Simulation summary

[rev-vdW-DF2] In2Al2PAs3 (space group P-4m2), +2% biaxial strain in the (110) plane, other dimensions held (remark: without LO-TO splitting): highest optical phonon frequency at Γ = 350 cm-1
[MACE-MPA-0 (machine-learned potential)] Ge7Si3 (space group R3m), +2.4% biaxial strain in the (11-20) plane, other dimensions held: total energy per atom referenced to zero strain = 13.74 meV/atom, mean biaxial stress (tension positive) = 3.847 GPa
[r2SCAN-L] TiHf (space group P4/mmm): DOS near EF (about ±0.2 eV) = 2.015 states/eV per atom, average vF = 2.950 10⁵ m/s
[HSE06] Si5C3Ge2 (space group I-4m2): volume per atom = 13.9 Å^3/atom
[PET-MAD-S 1.6 (machine-learned potential)] InAlSi2 (space group P4/mmm) (remark: without LO-TO splitting): highest optical phonon frequency at Γ = 355 cm-1
[HSE06] GaAl4N5 (space group I-4): volume per atom = 10.6 Å^3/atom
[rVV10] Bi4Sb2S3 (space group P-3m1), +2.25% biaxial strain in the (0001) plane (remark: without LO-TO splitting): highest optical phonon frequency at Γ = 195 cm-1
[HISS] BaCaPd (space group P21/m): DOS near EF (about ±0.2 eV) = 0.426 states/eV per atom, Voigt–Reuss–Hill shear modulus = 9.45 GPa, Young's modulus E in the Hill approximation = 24.21 GPa, Poisson's ratio (Hill) = 0.281, longitudinal acoustic velocity (polycrystalline average) = 2.766 km s⁻¹, isotropic aggregate VS = 1.527 km s⁻¹